Computed values

Task: estimate the DFT-LDA result for wurtzite-type AlN ((0001) film, -2% epitaxial strain) (remark: not checked against measurements).
Answer: unit-cell edge length a 3.027 Å and lattice constant c 5.001 Å

Task: estimate the r2SCAN meta-GGA result for orthorhombic TaNiB2 (Pnma, no. 62) (at the r2SCAN equilibrium geometry, lattice constants ordered b < a < c).
Answer: average Fermi velocity 4.36 ×10⁵ m/s

Task: estimate the harmonic transition-state theory on RPBE//rev-vdW-DF2 result for W(C2H4)Cl4* → WCl4* + C2H4* on W(110).
Answer: decadic logarithm of the forward rate coefficient in s⁻¹ at 200 °C 7.2, decadic logarithm of the forward rate coefficient in s⁻¹ at 300 °C 8.3, decadic logarithm of the forward rate coefficient in s⁻¹ at 400 °C 9.0 and log10(k_rev/s⁻¹) at 300 °C, per site at unit coverages 4.4

Q: What does harmonic transition-state theory on r2SCAN+rVV10//rev-vdW-DF2 give for the reaction Ru(cymene)(chd)* → Ru(cyclo[CH2CHCHCHCHCH])(cymene)* + H* on Ru(0001) (chd: 1,3-cyclohexadiene, cymene: p-cymene) (remark: the same calculation in rev-vdW-DF2 missed its lab check on barriers)?
A: The decadic logarithm of the forward rate coefficient in s⁻¹ at 200 °C is 4.7, the decadic logarithm of the forward rate coefficient in s⁻¹ at 300 °C is 6.2, the decadic logarithm of the forward rate coefficient in s⁻¹ at 400 °C is 7.3, the log10(k_rev/s⁻¹) at 300 °C, per site at unit coverages is -20.2 and the reactive sticking coefficient at 300 °C (log10) is 0.0.